formula, case, method, remark, "percolation threshold energy for long-range hopping above the most stable site, charge state +2 [eV]"
missing oxygen atom in a low-density amorphous InGaZnO₄ network of 5.53 g/cm³, "N = 168 atoms, sample 1", HSE06 (relaxed in HSE06), a learned potential made the glass; not checked against measurements, 1.51